Ba5In4Te4S7 (space group Imm2)
functional: r²SCAN+rVV10
bulk modulus K: 37 GPa